Computed values

With rev-vdW-DF2, we obtain for the reaction Ru(Me-amd)2(CO)2* → Ru(CH3NC(CH3)NCH2)(Me-amd)(CO)2* + H* on Ru(10-15) precovered with 1.8 Me-amd per nm² (1.69 nm² cell, Me-amd: N,N'-dimethylacetamidinate) a length of the breaking C-H bond in the transition state of 1.56 Å, a transition-state imaginary-mode wavenumber with immobile slab atoms, sign dropped of 913 cm-1, a Bader charge on the adsorbate in the transition state (net) of -1.39 e and a ZPE correction to the forward barrier of -0.20 eV.
Calculations on S on O's site next to a vacancy of O in rhombohedral LaAlO3 in R-3c (in the lowest form on its migration path) with HSE06 (remark: rough, as the host's stress is far from linear; a rival form or path lies close; not checked against measurements) yield a lowest eigenvalue of the elastic dipole tensor in charge state +2, with the Fermi level at the VBM (positive for lattice expansion) of 14.5 eV, an intermediate principal value of the force dipole tensor (elastic dipole, positive for dilation of the crystal) in the +2 charge state, EF at the valence band top of 20.2 eV and a largest principal elastic dipole component, q = +2, Fermi level referenced to and set at the VBM (positive sign for lattice dilation) of 27.7 eV.